RbHI$_2$ in C2/c by TASK -> mean electron effective mass 1.14 electron masses
KBaAs in P6$_3$/mmc by DFT-PBEsol -> mean electron effective mass 0.30 electron masses
Ag$_3$TeSe$_3$Br in R3m by SCAN -> mean electron effective mass 0.19 electron masses
CaPb2F6 in Immm by DFT-PBEsol -> mean electron effective mass 0.74 electron masses
ZnTiF6 in Fm-3m by PBEsol+U (remark: doubtful) -> mean electron effective mass 6.47 electron masses
Ge$_3$SeS$_5$ in R3 by DFT (LDA) -> mean electron effective mass 0.33 electron masses
Sr$_4$CdHgP$_2$As$_2$ in Pm by DFT-r2SCAN -> mean electron effective mass 0.12 electron masses
SrSiN$_2$ in I$\bar{4}$2d by GLLB-SC (remark: doubtful) -> mean electron effective mass 1.08 electron masses
LuCuO2 in P63/mmc by DFT-r2SCAN -> mean electron effective mass 0.68 electron masses
BeMn$_2$O$_3$ in Imm2 by r2SCAN+rVV10 (remark: not the ground state) -> mean electron effective mass 0.26 electron masses
CsK$_2$TlCl$_4$ in P2/m by r2SCAN+SOC -> mean electron effective mass 0.94 electron masses
Cs3KRb2Au3Cl3 in Cm by DFT-r2SCAN -> mean electron effective mass 0.46 electron masses
Bi$_2$SbAsSe$_2$Te$_4$ in Pm by rVV10 (remark: doubtful: the gap is so narrow that the bands may be inverted) -> mean electron effective mass 0.22 electron masses
RbCu$_3$TeSe in P3m1 by rev-vdW-DF2 -> mean electron effective mass 0.39 electron masses
Rb3Ag3Sb2 in R-3m by PBEsol+D3 (remark: doubtful) -> mean electron effective mass 0.33 electron masses
Al$_6$As$_5$Sb in P3m1 by DFT (LDA) -> mean electron effective mass 0.15 electron masses
MgZn$_2$As$_2$ in P$\bar{3}$m1 by HLE17 -> mean electron effective mass 0.19 electron masses
K$_2$NaLiZn$_2$Se$_4$ in C222 by DFT-PBEsol -> mean electron effective mass 0.18 electron masses
B4NP2As in Pm by mTASK (remark: doubtful) -> mean electron effective mass 0.46 electron masses
InGaAlAs3 in Cc by DFT-PBEsol -> mean electron effective mass 0.04 electron masses
monoclinic Sn₃TeSeI₂ in Cm, No. 8 by DFT-PBEsol -> mean electron effective mass 0.49 electron masses
Sc$_2$Se$_2$Te in Immm by DFT-r2SCAN -> mean electron effective mass 0.60 electron masses
Ag$_6$P$_2$O$_6$SeS in R3 by DFT-r2SCAN -> mean electron effective mass 0.33 electron masses
InAlTe$_3$ in Cc by r2SCAN+SOC -> mean electron effective mass 0.27 electron masses
Ba$_2$CaF$_6$ in Immm by r2SCAN+rVV10 -> mean electron effective mass 0.53 electron masses
K2Zn2PAs in P-6m2 by DFT-r2SCAN -> mean electron effective mass 0.12 electron masses
Pd3MgO6 in Cmmm by r2SCAN+rVV10 -> mean electron effective mass 1.37 electron masses
Rb2AuBr in Fm-3m by DFT-PBEsol -> mean electron effective mass 0.46 electron masses
Sr$_2$PtSe in P4/mmm by DFT-PBEsol (remark: doubtful: two programs disagree under PBEsol) -> mean electron effective mass 0.17 electron masses
HfAuAl in F$\bar{4}$3m by DFT-PBEsol -> mean electron effective mass 0.31 electron masses
Na4GaICl4 in C2/m by DFT-r2SCAN (remark: doubtful) -> mean electron effective mass 0.73 electron masses
ordered Hf$_{0.25}$Zr$_{0.75}$O$_2$ in Pm by DFT-r2SCAN -> mean electron effective mass 1.11 electron masses